DFT results

In-Ga-Zn oxide (amorphous, 1:3:6 metal atomic ratio), O atom (neighbours Ga at 1.82 Å (which has 4 O), Ga at 1.83 Å (3 O), Zn at 2.08 Å (4 O); 2.69 Å from the defect) at an O vacancy holding one H (charge +1; as H on metal; the missing O was bonded to 2 Ga and 1 Zn; nearest metals Ga at 1.8 Å, Ga at 1.8 Å, Zn at 2.6 Å, Zn at 3.2 Å and Ga at 3.4 Å)
functional: r2SCAN ΔSCF
remark: not checked against measurements; a learned potential made the glass; without the cell's charged background, about 0.2 eV higher per unit of positive charge
ΔEB(O 1s) with respect to the pristine-film O average: 0.93 eV

amorphous indium-zinc oxide (2:1 In:Zn), O atom (neighbours Zn at 2.08 Å (which has 5 O), In at 2.11 Å (6 O), In at 2.11 Å (5 O), In at 2.50 Å (6 O)), defect-free, quenched sample 5, 1 eV broadening, energy scale calibrated to ZnO's measured peak
functional: r2SCAN with a full core hole
remark: not checked against measurements; a learned potential made the glass
O K-edge absorption intensity at the top of peak 1 of 3 (as a cross section): 1.20 Mb
O K-edge XAS peak cross-section (peak 2 of 3): 0.85 Mb
oxygen K-edge X-ray absorption cross section at peak 3 of 3: 0.56 Mb

clean Si0.75Ge0.25(001)-(2×1) surface, band of the antisymmetric P-H stretch of PH2 bonded to Si (one mode per cell) at the reacting site after the step PH3(g) → PH2* + H* (at the two atoms of one dimer (bare Si and bare Si)), 2.4 nm² cell
functional: PBEsol
remark: not checked against measurements; the product may have lower forms
surface-normal component of the infrared intensity per cell: 1.6 km/mol

Al-terminated D023-ZrAl3(110) covered by an OH adlayer, 1.47 nm² cell
functional: r2SCAN+rVV10//rev-vdW-DF2
remark: not checked against measurements
mean energy of formation per adsorbate from H2O(g) and H2(g) at 0.7 per nm²: -1.80 eV
mean energy of formation per adsorbate from H2O(g) and H2(g) at 2.0 per nm²: -1.79 eV

clean gold (111) surface, ordered monolayer of the carboxylic acid C7HF5O2 (R-COOH → RCOO* + ½ H2, R = pentafluorophenyl), 3.43 molecules per nm², 2 per cell
functional: rev-vdW-DF2
remark: this kind of calculation missed its lab check; without the herringbone reconstruction
adlayer thickness from the outermost atom of the uncoated surface to that of the adsorbates, disregarding hydrogen: 8.4 Å

InGaZnO4 in P2/m, Mg on the Zn site complexed with W on the In site, Ga and Zn ordered in rows, charge +2, spin 1/2, on the In site with 6 O at a mean 2.19 Å, about C1 symmetry, nucleus: W with 6 O at 1.92 to 2.04 Å, part of the defect and with the most spin
functional: r2SCAN on HSE06 geometries
remark: transition-metal guests' couplings missed their lab check; sensitive to the k-mesh; the orbital term is left out, and may be large; the isotropic part lacks core polarization; in a test radical the isotropic part was over 25% off the all-electron value
anisotropic ¹⁸³W hyperfine coupling constant b (A∥ = a + 2b): -27.5 MHz

reaction Ni(Me-amd)2* → Ni(Me-amd)* + Me-amd* on Al-terminated Ni2Al3(10-11), Me-amd: N,N'-dimethylacetamidinate
functional: rev-vdW-DF2
remark: this method missed its lab check; no saddle, as the path falls straight to the products
energy of the highest point on the proposed path relative to the adsorbed reactant: 0.11 eV
E_max of the proposed path vs. gas-phase reactant: -5.31 eV

IrCl(CO)3 on Al/Ir-terminated IrAl(110) in the presence of preadsorbed chlorine (5.9 × 10¹⁴ atoms/cm²), 1.02 nm² cell
functional: r2SCAN+rVV10//rev-vdW-DF2
remark: the same calculation in rev-vdW-DF2 missed its lab check on clean surfaces; the layer rearranges into a higher form than its reference, and a lower one may exist; an adsorbed state may be short-lived
binding energy to the surface (negative if bound): -2.37 eV